At the DFT-r2SCAN level, O3-ScNaO2 shows a minimum Sc–O interatomic distance of 2.13 Å and a minimum Na–O interatomic distance of 2.42 Å.
According to r2SCAN+rVV10, InSb has a minimum In–Sb interatomic distance of 2.82 Å.
According to r2SCAN+U+rVV10, MoTl2Cl6 in No. 139 has a minimum Mo–Cl interatomic distance of 2.37 Å and a minimum Tl–Cl interatomic distance of 3.40 Å.
According to DFT-r2SCAN, NbPSe in No. 71 has a closest P–P contact distance of 2.29 Å, a minimum Nb–P interatomic distance of 2.60 Å and a minimum Nb–Se interatomic distance of 2.70 Å.